DFT results

Be4Te3O (Amm2) by r²SCAN -> optical reflectivity at a wavelength of 589 nm 22.51 %, index of refraction n for 589 nm light 2.795, extinction coefficient at 589 nm 0.157, index of refraction n for 193 nm light 2.307, extinction coefficient at 193 nm 2.459
VPt2Al (Fm-3m), on the lattice of VNi2Al by r²SCAN -> optical reflectivity at a wavelength of 589 nm 58.45 %, index of refraction n for 589 nm light 1.772, extinction coefficient at 589 nm 3.062, index of refraction n for 193 nm light 2.182, extinction coefficient at 193 nm 2.434
tetragonal ordered KNaS<sub>0.5</sub>Se<sub>0.5</sub> (P4mm) by HSE06+BSE -> optical reflectivity at a wavelength of 589 nm 16.20 %, index of refraction n for 589 nm light 2.347
orthorhombic B<sub>5</sub>N<sub>3</sub>Sb<sub>2</sub> (Imm2) by GGA-PBEsol -> optical reflectivity at a wavelength of 589 nm 56.07 %, extinction coefficient at 589 nm 2.724, index of refraction n for 193 nm light 1.609, extinction coefficient at 193 nm 1.870